{"compound": "Co2RhMgC", "space_group": "P4/mmm", "system": "neutral magnesium antisite on the rhodium site, simulation box of 30 atoms", "method": "HISS", "remark": "doubtful: the run may have ended in a false, metastable or unconverged electronic or spin state", "density of states within about 0.4 eV of the Fermi level [states/eV per atom]": 0.178, "spin polarisation near the Fermi level [%]": 10.62, "net spin moment of the cell [μB]": 18.05, "largest spin moment on one atom [μB]": 1.756}
{"compound": "CaCuO2", "space_group": "P4/mmm", "system": "S substituting for O, 1 in 16", "method": "PBEsol", "density of states within about 0.4 eV of the Fermi level [states/eV per atom]": 0.221}
{"compound": "Cr3Ti3CN5", "space_group": "P3m1", "system": "neutral nitrogen vacancy defect (site 4 of 5), simulation box of 48 atoms", "method": "r²SCAN", "remark": "not the ground state", "density of states within about 0.4 eV of the Fermi level [states/eV per atom]": 0.362, "spin polarisation near the Fermi level [%]": 28.38, "net spin moment of the cell [μB]": 33.08, "largest spin moment on one atom [μB]": 2.602}
{"compound": "Mg7Sb", "space_group": "Fm-3m", "method": "HSE06", "density of states within about 0.4 eV of the Fermi level [states/eV per atom]": 0.317}
{"compound": "beta-tungsten diphosphide", "system": "strontium on the tungsten site, substituted fraction x = 1/12", "method": "PBEsol", "density of states within about 0.4 eV of the Fermi level [states/eV per atom]": 0.259}
{"compound": "Al2NiIrMo12", "space_group": "Pmm2", "system": "neutral interstitial nitrogen, simulation box of 32 atoms", "method": "PBEsol", "density of states within about 0.4 eV of the Fermi level [states/eV per atom]": 0.730}
{"compound": "Pb2Pd3Te2", "space_group": "Pmmn", "method": "HISS", "density of states within about 0.4 eV of the Fermi level [states/eV per atom]": 0.231}
{"compound": "Pd8Pt4Ti3Zr", "space_group": "I4/mmm", "method": "HISS", "remark": "doubtful: the average over energy may be far from the value at the Fermi level itself, and can even change the other way", "density of states within about 0.4 eV of the Fermi level [states/eV per atom]": 0.275}
{"compound": "Ag3Pt2Y3", "space_group": "P-62m", "method": "WC", "density of states within about 0.4 eV of the Fermi level [states/eV per atom]": 0.579}
{"compound": "Mg6Si2N", "space_group": "Fm-3m", "system": "cobalt on the magnesium site, substituted fraction x = 1/48", "method": "r²SCAN", "density of states within about 0.4 eV of the Fermi level [states/eV per atom]": 0.345, "spin polarisation near the Fermi level [%]": -1.02, "net spin moment of the cell [μB]": 2.189, "largest spin moment on one atom [μB]": 1.782}
{"compound": "Fe4Ti3Zr", "space_group": "P4/mmm", "method": "OFR2", "remark": "doubtful", "density of states within about 0.4 eV of the Fermi level [states/eV per atom]": 0.530}
{"compound": "VZr6Te2", "space_group": "P-62m", "method": "r²SCAN", "density of states within about 0.4 eV of the Fermi level [states/eV per atom]": 0.832}
{"compound": "AuCo2V2", "space_group": "P4/mbm", "method": "HSEsol", "density of states within about 0.4 eV of the Fermi level [states/eV per atom]": 0.591}
{"compound": "Sr2Pt3AgSn4", "space_group": "P-4m2", "system": "neutral Ag-on-Pt antisite (4-fold site), 30-atom cell", "method": "rev-vdW-DF2", "density of states within about 0.4 eV of the Fermi level [states/eV per atom]": 0.442}
{"compound": "Zn4AgCa", "space_group": "F-43m", "system": "neutral zinc vacancy defect, simulation box of 24 atoms", "method": "HSE06", "remark": "doubtful", "density of states within about 0.4 eV of the Fermi level [states/eV per atom]": 0.297}
{"compound": "In3Fe2Sr", "space_group": "Cmcm", "method": "HSE06", "remark": "not the ground state", "density of states within about 0.4 eV of the Fermi level [states/eV per atom]": 0.354, "spin polarisation near the Fermi level [%]": -31.42, "largest spin moment on one atom [μB]": 3.050}
{"compound": "RuWTi2", "space_group": "P4/mmm", "method": "r2SCAN+SOC", "density of states within about 0.4 eV of the Fermi level [states/eV per atom]": 0.799}
{"compound": "V4MoPt5", "space_group": "P4/mmm", "system": "Au substituting for Pt (site 2 of 3), 10% Au", "method": "r²SCAN", "density of states within about 0.4 eV of the Fermi level [states/eV per atom]": 0.760}
{"compound": "MoW4N5", "space_group": "P-6m2", "system": "tantalum on the tungsten site (site 1 of 2), substituted fraction x = 1/16", "method": "r²SCAN", "remark": "doubtful: the cells may differ in a second way, such as a distortion that only some of them made, so their differences needn't come from the stated change", "density of states within about 0.4 eV of the Fermi level [states/eV per atom]": 0.479}
{"compound": "W5Mo3", "space_group": "Pmm2", "system": "neutral Mo vacancy (next to 6 Mo and 2 W), 32-atom cell", "method": "BEEF-vdW", "density of states within about 0.4 eV of the Fermi level [states/eV per atom]": 0.565}
{"compound": "Bi3Sr5", "space_group": "P63/mcm", "system": "lead on the bismuth site, substituted fraction x = 1/12", "method": "r2SCAN+SOC", "density of states within about 0.4 eV of the Fermi level [states/eV per atom]": 0.278}
{"compound": "Cu3AgSr2As4", "space_group": "P-4m2", "system": "neutral silver antisite on the copper site (4-fold site), simulation box of 30 atoms", "method": "PBEsol", "density of states within about 0.4 eV of the Fermi level [states/eV per atom]": 0.327}
{"compound": "CmO2", "space_group": "Fm-3m", "system": "indium on the Cm site, substituted fraction x = 1/8", "method": "r²SCAN", "remark": "doubtful", "density of states within about 0.4 eV of the Fermi level [states/eV per atom]": 0.560, "spin polarisation near the Fermi level [%]": 99.98}
{"compound": "V2Mo2S5Te3", "space_group": "P3m1", "system": "neutral tellurium vacancy defect (site 1 of 3), simulation box of 36 atoms", "method": "rVV10", "density of states within about 0.4 eV of the Fermi level [states/eV per atom]": 0.464, "spin polarisation near the Fermi level [%]": -18.04, "net spin moment of the cell [μB]": 4.597, "largest spin moment on one atom [μB]": 0.750}
{"compound": "SnGa2In2Ag7", "space_group": "Cmmm", "method": "r²SCAN", "density of states within about 0.4 eV of the Fermi level [states/eV per atom]": 0.294}
{"compound": "Mo3TiS6Se2", "space_group": "Pmm2", "method": "HSE12", "density of states within about 0.4 eV of the Fermi level [states/eV per atom]": 0.172}
{"compound": "AlAu5Mg", "space_group": "P4/mmm", "method": "r2SCAN+SOC", "density of states within about 0.4 eV of the Fermi level [states/eV per atom]": 0.274}
{"compound": "AgCu4Al3", "space_group": "P3m1", "system": "Au substituting for Cu (next to 6 Al and 6 Cu), 6.25% Au", "method": "r2SCAN+SOC", "density of states within about 0.4 eV of the Fermi level [states/eV per atom]": 0.277}
{"compound": "NiIr4La2Ge3", "space_group": "P-4m2", "system": "silver on the iridium site (site 2 of 3), substituted fraction x = 1/12", "method": "PBEsol", "density of states within about 0.4 eV of the Fermi level [states/eV per atom]": 0.683}
{"compound": "Co5Nb", "space_group": "F-43m", "system": "neutral cobalt vacancy defect (6-fold site), simulation box of 24 atoms", "method": "HSE06", "density of states within about 0.4 eV of the Fermi level [states/eV per atom]": 0.409, "spin polarisation near the Fermi level [%]": -27.63, "net spin moment of the cell [μB]": 31.21, "largest spin moment on one atom [μB]": 2.015}
{"compound": "Al4Pd3Ca2Ge", "space_group": "P-4m2", "method": "HISS", "density of states within about 0.4 eV of the Fermi level [states/eV per atom]": 0.367}
{"compound": "Cu3BaO4", "space_group": "Cmmm", "system": "iron on the copper site (site 2 of 2), substituted fraction x = 1/12", "method": "PBEsol", "density of states within about 0.4 eV of the Fermi level [states/eV per atom]": 0.325, "spin polarisation near the Fermi level [%]": -5.37, "net spin moment of the cell [μB]": 4.596, "largest spin moment on one atom [μB]": 2.424}